Computed values

[RPBE//r²SCAN+rVV10] (0001) face of alpha-quartz SiO₂ bearing 9.7 geminal silanols per square nanometer, etch step (*O)SiF3 + NH3(g) → *OH + SiF3(NH2)(g) (NH3 breaking the last Si-O back bond; once the site has reacted with 1 HF), in-plane cell area of 1.44 nm² (remark: r2SCAN+rVV10 missed its lab check on barriers; a higher saddle may lie on the way): Ea (from the adsorbed state) = 1.41 eV, ETS (relative to separated reactants) = 0.90 eV, reverse activation energy relative to the adsorbed products = 1.11 eV